{"compound": "U2Cu4As5", "space_group": "I4/mmm", "system": "(101) surface, 3.9 Å film", "method": "r2SCAN", "remark": "doubtful", "electron work function [eV]": 5.08}
{"compound": "Sn₂AuPd₃Sb₆ (0001) surface", "space_group": "R3̄, no. 148", "system": "11.3 Å slab", "method": "PBEsol", "electron work function [eV]": 4.37}
{"compound": "Pt₈Cr₂V (001) surface", "space_group": "Immm, no. 71", "system": "17.3 Å slab", "method": "LDA", "electron work function [eV]": 5.22}
{"compound": "SrGaSi", "space_group": "P-6m2", "system": "(11-20) surface, 22.9 Å film", "method": "HSE06", "electron work function [eV]": 3.73}
{"compound": "Al₂Cu₂Ni (010) surface", "space_group": "Cm, no. 8", "system": "3.5 Å slab", "method": "r2SCAN", "electron work function [eV]": 4.27}
{"compound": "Y2HfN3", "space_group": "P-3m1", "system": "(11-20) surface, 10.0 Å film", "method": "r2SCAN", "electron work function [eV]": 2.89}
{"compound": "In₃Rh₂Sc₃ (101̄0) surface", "space_group": "P6̄2m, no. 189", "system": "6.4 Å slab", "method": "rMS-RPBEl", "electron work function [eV]": 3.45}
{"compound": "Mo₂W₂Ta₃ (010) surface", "space_group": "P1̄, no. 2", "system": "11.9 Å slab", "method": "r2SCAN", "remark": "doubtful: a label or description may not fit the structure that was computed", "electron work function [eV]": 4.40}
{"compound": "Zn₂AuTi (110) surface", "space_group": "F4̄3m, no. 216", "system": "11.0 Å slab", "method": "rev-vdW-DF2", "electron work function [eV]": 4.71}
{"compound": "W₄NbS₈Se₂", "space_group": "Cm, no. 8", "system": "atomically thin sheet, 1L", "method": "r2SCAN", "electron work function [eV]": 5.78}
{"compound": "IrTa (100) surface", "space_group": "Pmma, no. 51", "system": "6.9 Å slab", "method": "PBEsol", "electron work function [eV]": 4.83}
{"compound": "IrNi4", "system": "(100) film, about 8 Å thick ({310} on the underlying cubic axes)", "method": "HSE06", "remark": "doubtful", "electron work function [eV]": 4.50}
{"compound": "gray arsenic", "system": "atomically thin sheet, 4-layer slab", "observed": "As (R-3m): work function 4.72 eV (photoelectric)", "method": "r2SCAN+D3(BJ)", "electron work function [eV]": 4.31}
{"compound": "InGa4Al", "space_group": "C2/m", "system": "(100) surface, 10.2 Å film", "method": "HSE06", "electron work function [eV]": 4.13}
{"compound": "AlCuNi (010) surface", "space_group": "Cmcm, no. 63", "system": "11.7 Å slab", "method": "PBEsol", "electron work function [eV]": 4.72}
{"compound": "SnAgDy (101̄0) surface", "space_group": "P6₃mc, no. 186", "system": "4.1 Å slab", "method": "SCAN+rVV10", "electron work function [eV]": 4.10}
{"compound": "Zr2TiZn3", "space_group": "P4/mmm", "system": "(101) surface, 12.2 Å film", "method": "r2SCAN+SOC", "electron work function [eV]": 3.95}
{"compound": "ZrAuIn", "space_group": "F-43m", "system": "(110) surface, 11.3 Å film", "method": "r2SCAN+SOC", "electron work function [eV]": 4.15}
{"compound": "Sn₂Ni (010) surface", "space_group": "Pnma, no. 62", "system": "6.0 Å slab", "method": "HSE06", "electron work function [eV]": 4.27}
{"compound": "Cu₃Au₂ (001) surface", "space_group": "Immm, no. 71", "system": "14.6 Å slab", "method": "PBEsol", "electron work function [eV]": 4.97}
{"compound": "Ga₂Zn₂Y (100) surface", "space_group": "P4/nmm, no. 129", "system": "6.1 Å slab", "method": "PBEsol", "remark": "doubtful: the cells may differ in a second way, such as a distortion that only some of them made, so their differences needn't come from the stated change", "electron work function [eV]": 3.91}
{"compound": "double perovskite OsCoSr₂O₆ (100) surface", "space_group": "I4/m, no. 87", "system": "11.0 Å slab", "method": "PBEsol", "remark": "doubtful", "electron work function [eV]": 4.52}
{"compound": "NaBa2RuO6", "system": "(110) film, about 12 Å thick, with C for the outermost O", "method": "r2SCAN", "electron work function [eV]": 5.08}
{"compound": "PtSrBaGe (112̄0) surface", "space_group": "R3m, no. 160", "system": "8.8 Å slab", "method": "LDA", "electron work function [eV]": 2.92}
{"compound": "LaBa₂O₃", "system": "film with its surfaces parallel to the (001) planes, approximately 12 Å thick, indexed in the ordered unit cell, with Ca on the outermost Ba sites", "method": "r2SCAN", "electron work function [eV]": 2.89}
{"compound": "AuPdCa₂", "system": "film with its surfaces parallel to the (110) planes, roughly 10 Å in thickness, outermost Ca sites occupied by Sc", "method": "PBEsol", "electron work function [eV]": 3.55}
{"compound": "plutonium antimonide (001) surface", "space_group": "Fm3̄m, no. 225", "system": "6.2 Å slab", "method": "PBEsol", "electron work function [eV]": 4.52}
{"compound": "Ca2Mg3Y", "space_group": "P4/mmm", "system": "(110) surface, 8.1 Å film", "method": "PBEsol", "electron work function [eV]": 3.27}
{"compound": "GaIn₄Te₃Se₂ (010) surface", "space_group": "R3m, no. 160", "system": "8.4 Å slab", "method": "HSE06", "electron work function [eV]": 4.58}
{"compound": "LiTaO3", "space_group": "Cmcm", "system": "(010) surface, 15.1 Å film", "method": "LDA", "electron work function [eV]": 5.66}
{"compound": "Ca4Mg5Sc", "space_group": "P4/mmm", "system": "(110) surface, 10.7 Å film", "method": "mBEEF", "electron work function [eV]": 3.20}
{"compound": "Sc₆CN₂", "system": "film with its surfaces parallel to the (100) planes, approximately 14 Å thick, indexed in the ordered unit cell, with Al on the outermost Sc sites", "method": "r2SCAN", "electron work function [eV]": 4.09}